compound, system, theory, remark, stable charge state at the VBM of amorphous HfO2 [e], stable charge q with the Fermi energy at the amorphous HfO2 conduction-band edge [e]
interstitial O near the a-HfO2/a-SiO2 interface, "2.2 Å into the amorphous SiO2 from interface 2, bonded to 1 O + 1 Si at charge 0, bonded to 1 Hf + 1 Si at charge -2", HISS, one site in one model; shallow levels aren't counted; includes a wider rearrangement of the stack, 0.00, -2
interstitial H near the interface of amorphous HfO2 on amorphous Al2O3, "0.8 Å into the amorphous Al2O3 from interface 2, bonded to 1 O at charge +1, bonded to 2 Hf at charge -1", HSE, one site in one model; shallow levels aren't counted; its depth differs with its charge, 1, -1